Simulation summary

potassium thallium indium selenide KTlIn₂Se₄ [I422], temperature: 300 | r2SCAN+rVV10 | lattice thermal conductivity in its best direction at 300 K by the Boltzmann equation in r2SCAN 1.91 W/(m K) | mean lattice thermal conductivity with one isotope of each element at 300 K by the Boltzmann equation in r2SCAN 1.01 W/(m K) | share of the heat-carrying phonons' scattering that is by four-phonon collisions at 300 K by the Boltzmann equation in r2SCAN 17.0 % | free path beyond which half of the heat is carried at 300 K by the Boltzmann equation in r2SCAN 9.3 nm | lattice thermal conductivity along a at 300 K by the Boltzmann equation in r2SCAN 0.54 W/(m K) | lattice thermal conductivity along b at 300 K by the Boltzmann equation in r2SCAN 0.54 W/(m K)
phenakite-type Be₂GeO₄, temperature: 300 | DFT (r2SCAN) | lattice thermal conductivity in its best direction at 300 K by the Boltzmann equation in r2SCAN 40.92 W/(m K) | mean lattice thermal conductivity with one isotope of each element at 300 K by the Boltzmann equation in r2SCAN 33.05 W/(m K) | share of the heat-carrying phonons' scattering that is by four-phonon collisions at 300 K by the Boltzmann equation in r2SCAN 2.0 % | free path beyond which half of the heat is carried at 300 K by the Boltzmann equation in r2SCAN 241.9 nm | lattice thermal conductivity along a at 300 K by the Boltzmann equation in r2SCAN 26.68 W/(m K) | lattice thermal conductivity along b at 300 K by the Boltzmann equation in r2SCAN 26.68 W/(m K)
GeO₆TaY [P312], temperature: 300 | DFT (r2SCAN) | lattice thermal conductivity in its best direction at 300 K by the Boltzmann equation in r2SCAN 8.01 W/(m K) | mean lattice thermal conductivity with one isotope of each element at 300 K by the Boltzmann equation in r2SCAN 7.32 W/(m K) | share of the heat-carrying phonons' scattering that is by four-phonon collisions at 300 K by the Boltzmann equation in r2SCAN 3.7 % | free path beyond which half of the heat is carried at 300 K by the Boltzmann equation in r2SCAN 48.4 nm | lattice thermal conductivity along a at 300 K by the Boltzmann equation in r2SCAN 8.01 W/(m K) | lattice thermal conductivity along b at 300 K by the Boltzmann equation in r2SCAN 8.01 W/(m K)
Cu6As4S9 [P21], temperature: 300 | r2SCAN+rVV10 | lattice thermal conductivity in its best direction at 300 K by the Boltzmann equation in r2SCAN 3.20 W/(m K) | mean lattice thermal conductivity with one isotope of each element at 300 K by the Boltzmann equation in r2SCAN 3.05 W/(m K) | share of the heat-carrying phonons' scattering that is by four-phonon collisions at 300 K by the Boltzmann equation in r2SCAN 11.1 % | free path beyond which half of the heat is carried at 300 K by the Boltzmann equation in r2SCAN 84.0 nm | lattice thermal conductivity along a at 300 K by the Boltzmann equation in r2SCAN 3.14 W/(m K) | lattice thermal conductivity along b at 300 K by the Boltzmann equation in r2SCAN 3.13 W/(m K)
stannite-type Cu₂HgSiTe₄ | r2SCAN+rVV10 | lattice thermal conductivity in its best direction at 300 K by the Boltzmann equation in r2SCAN 2.81 W/(m K)
Mo₆S₆Se₂Th [P-1], temperature: 300 | DFT (r2SCAN) | lattice thermal conductivity in its best direction at 300 K by the Boltzmann equation in r2SCAN 3.97 W/(m K) | mean lattice thermal conductivity with one isotope of each element at 300 K by the Boltzmann equation in r2SCAN 3.37 W/(m K) | share of the heat-carrying phonons' scattering that is by four-phonon collisions at 300 K by the Boltzmann equation in r2SCAN 6.7 % | free path beyond which half of the heat is carried at 300 K by the Boltzmann equation in r2SCAN 33.4 nm | lattice thermal conductivity along a at 300 K by the Boltzmann equation in r2SCAN 2.94 W/(m K) | lattice thermal conductivity along b at 300 K by the Boltzmann equation in r2SCAN 3.36 W/(m K)
Mg₄SSe₃ [R3m] | r2SCAN+rVV10 | lattice thermal conductivity in its best direction at 300 K by the Boltzmann equation in r2SCAN 18.15 W/(m K) | rise in the lattice thermal conductivity in r2SCAN with dispersion forces at 300 K with one isotope of each element 6.9 %
MgCrRhS4 [Imma], temperature: 300 | DFT (r2SCAN) (remark: without scattering by spins) | lattice thermal conductivity in its best direction at 300 K by the Boltzmann equation in r2SCAN 25.10 W/(m K) | mean lattice thermal conductivity with one isotope of each element at 300 K by the Boltzmann equation in r2SCAN 22.88 W/(m K) | lattice thermal conductivity along a at 300 K by the Boltzmann equation in r2SCAN 21.60 W/(m K) | lattice thermal conductivity along b at 300 K by the Boltzmann equation in r2SCAN 25.10 W/(m K) | lattice thermal conductivity along c at 300 K by the Boltzmann equation in r2SCAN 21.05 W/(m K)